First-principles data

With AM05, we obtain for Y3MnAl3Si2 (P-62m, hexagonal) (remark: doubtful: it includes the strain energy of another functional's geometry) a formation enthalpy of -0.62 eV/atom.

Calculations on SbInF6 (R-3, rhombohedral) with hybrid DFT (HSE06) (remark: doubtful: it relaxed to a cell whose proportions differ from the given one's by over 8%) yield a calculated electronic band gap of 4.16 eV.

With DFT (PBEsol), we obtain for CsHBr2 (I4/mcm, tetragonal) a calculated smallest valence-to-conduction band gap at the same k-point of 4.558 eV.

With hybrid DFT (HSE06), we obtain for In3Ag2Co2Sb3 (P3m1, trigonal) (pressure: 8 GPa) a V/N of 19.5 Å³ per atom.

With DFT (PBEsol), we obtain for Ba2Al3GaSe8 (Pm, monoclinic) a calculated electronic band gap of 2.53 eV.

With rVV10, we obtain for Pb3GeSe4 (Pm, monoclinic) (Pm-ordered) a V/N of 30.8 Å³ per atom.

With rSCAN, we obtain for NiAg2Mn2O6 (R-3) (remark: not the ground state; doubtful: it includes the strain energy of another functional's geometry) a formation enthalpy of -1.38 eV/atom.

With MS2, we obtain for V7Mo2 (C2/m) a D(E) averaged from about 0.2 eV below to about 0.2 eV above EF of 1.386 states/eV per atom.

With BEEF-vdW, we obtain for V5Te4 (I4/m, tetragonal) (pressure: 6 GPa) (remark: doubtful: the result may owe much to the strain of another method's geometry) a magnetic moment per atom of 0.06 μ_B/atom.

Experiment gives TaB2 (P6/mmm) a formation enthalpy of -50.2 kcal/mol. Calculations on tantalum diboride (R-3m, rhombohedral) with DFT (PBEsol) yield a formation enthalpy of -0.70 eV/atom.

Calculations on Cd3Zn4S3Te4 (R3m, rhombohedral) with Stillinger-Weber (force field) yield a K0 of 68 GPa.

With MACE-MPA-0 (machine-learned potential), we obtain for Sc4SiTe3 (Pm-3m, cubic) (remark: without LO-TO splitting) an ω_max(Γ) of 230 cm⁻¹.

With v2-sregTM, we obtain for PdNi2Cd (P4/mmm) a D(E) averaged from about 0.2 eV below to about 0.2 eV above EF of 0.799 states/eV per atom, an average band velocity magnitude at EF of 3.539 10⁵ m/s, a spin polarization near EF of -54.62 % and a max. atomic spin moment ms of 0.542 μB.

With DFT (PBEsol), we obtain for Nb2RhCu3Al2 (P3m1, trigonal) a formation enthalpy of -0.25 eV/atom.

Calculations on ScHfSn (P4/nmm, tetragonal) with LAK (remark: doubtful: it includes the strain energy of another functional's geometry) yield a formation enthalpy of -0.41 eV/atom.

Calculations on Zr2Al3 (Fdd2, orthorhombic) (under biaxial strain of -3% in the (001) plane) with LAK yield a D(E) averaged from about 0.2 eV below to about 0.2 eV above EF of 0.487 states/eV per atom, a strain energy of 27.99 meV atom⁻¹ and an avg. in-plane stress (+ = tension) of -8.196 GPa.

With vdW-DF-cx, we obtain for ZrTi7Au2Ag2 (I4mm) (+1.5% biaxial strain in the (001) plane) a D(E) averaged from about 0.4 eV below to about 0.4 eV above EF of 0.772 states/eV per atom.

With DFT (PBEsol), we obtain for Mg3Sb2O8 (Cmce, orthorhombic) a formation enthalpy of -2.03 eV/atom.

With MACE-MPA-0 (machine-learned potential), we obtain for SrPtGa (P2_13, cubic) a V/N of 25.7 Å³ per atom.

Calculations on RuMo4Ni (P3m1) (at 10 GPa) with CHGNet 0.3.0 (machine-learned potential) yield a V/N of 14.3 Å³ per atom.

With MEAM (force field), we obtain for MnFe6Ni7 (P4/mmm, tetragonal) a stiffness matrix element C44 of 78.98 GPa, a polycrystalline Poisson's ratio ν (Hill average) of 0.326, an aggregate compressional wave velocity VP of 5.721 km s⁻¹, a polycrystalline shear wave velocity of 2.908 km s⁻¹ and an elastic Debye temperature θD of 429.4 K.

Calculations on In7GaTe3Se5 (P3m1, trigonal) (under biaxial strain of -1.5% in the (0001) plane) with MACE-MPA-0+D3(BJ) (machine-learned potential) yield a strain energy of 3.046 meV atom⁻¹ and an avg. in-plane stress (+ = tension) of -1.067 GPa.

With DFT (LDA), we obtain for PuGe2 (C2/c) (+2.25% uniaxial strain along [001]) a max. atomic spin moment ms of 4.908 μB.

Calculations on YFe2CoC (P4/mmm, tetragonal) with DFT (r2SCAN) (remark: doubtful: two programs disagree under PBEsol) yield a D(E) averaged from about 0.2 eV below to about 0.2 eV above EF of 0.819 states/eV per atom.